DFT results

[r²SCAN+rVV10] MnSbSe2Br in Pnma: 1D u_rms(Mn) at 0 K = 0.053 Å, 1D u_rms(Sb) at 0 K = 0.043 Å, 1D u_rms(Se) at 0 K = 0.044 Å, 1D u_rms(Br) at 0 K = 0.050 Å
[r²SCAN+U] alpha-FeSO₄ in #63: 1D u_rms(Fe) at 0 K = 0.044 Å, 1D u_rms(S) at 0 K = 0.040 Å, 1D u_rms(O) at 0 K = 0.059 Å
[r2SCAN] Li₂GeO₃ in #36: 1D u_rms(Li) at 0 K = 0.081 Å, 1D u_rms(Ge) at 0 K = 0.036 Å, 1D u_rms(O) at 0 K = 0.057 Å
[r²SCAN+rVV10] Hg₂As₃Br in #15: 1D u_rms(Hg) at 0 K = 0.042 Å, 1D u_rms(As) at 0 K = 0.042 Å, 1D u_rms(Br) at 0 K = 0.055 Å
[r2SCAN] SmSF in P4/nmm: 1D u_rms(Sm) at 0 K = 0.032 Å, 1D u_rms(S) at 0 K = 0.048 Å, 1D u_rms(F) at 0 K = 0.059 Å
[r2SCAN] Sr4OF6 in P42/nmc: 1D u_rms(Sr) at 0 K = 0.040 Å, 1D u_rms(O) at 0 K = 0.059 Å, 1D u_rms(F) at 0 K = 0.065 Å
[r²SCAN+rVV10] C₁₂H₄F₆ in #15: 1D u_rms(C) at 0 K = 0.063 Å, 1D u_rms(H) at 0 K = 0.138 Å, 1D u_rms(F) at 0 K = 0.075 Å
[r2SCAN] SnAuLa in #216: 1D u_rms(La) at 0 K = 0.035 Å, 1D u_rms(Au) at 0 K = 0.038 Å, 1D u_rms(Sn) at 0 K = 0.038 Å